DFT results

intermetallic Sc4RuRh2Sn (R-3m), Zn atom occupying a Sn lattice site (Zn_Sn), on 1 of 4 sublattice sites
functional: r²SCAN+SOC
mean density of states in a window of roughly ±0.4 eV centred on EF: 0.478 states/eV per atom

ScAlN2 (C2/m), P substituting for N (site 1 of 4), 1 in 16
functional: HSE06
calculated largest gap near EF: 1.628 eV
calculated gap between the highest occupied and lowest unoccupied levels: 1.628 eV

magnesium titanium nitride (MgTiN2) (R-3m), (10-10) face, 3.5 Å slab
functional: HSE06
IP: 4.47 eV

Ag2MgGeSe4 (I-4)
functional: PET-OMat-S (machine-learned potential)
volume per atom: 26.6 Å³/atom

intermetallic La3Ir8In (R3m), Sn atom occupying an In lattice site (Sn_In), on 1 of 4 sublattice sites
functional: HSE06
mean density of states in a window of roughly ±0.4 eV centred on EF: 0.672 states/eV per atom

Mg7PTe8 (Fmm2), closely spaced dopants
functional: LDA
pair interaction energy (negative = attractive): -1.260 eV

nickel germanide (Ni3Ge) (I4/mmm), (1 0 0) face, 5.4 Å slab
functional: r²SCAN
E_vac − EF: 4.82 eV

Sn2Ge3Te5 (Cm), (010) surface, 6.4 Å film
functional: GGA-PBEsol
⟨dNN⟩: 2.737 Å
film thickness measured between the outermost atomic centers: 4.294 Å
shortest nearest-neighbor distance: 2.561 Å